{"compound": "freestanding GaS monolayer with two adjacent S vacancies in the same S plane", "method": "r2SCAN+rVV10", "remark": "not checked against measurements", "binding energy (positive if they attract) (between neutral defects) [eV]": 0.05}
{"compound": "SiN(CH3)2(ads) → N(CH3)2(ads) + Si(ads) on the Mo(321) surface", "method": "RPBE//rev-vdW-DF2", "activation barrier from the adsorbed reactant [eV]": 0.42}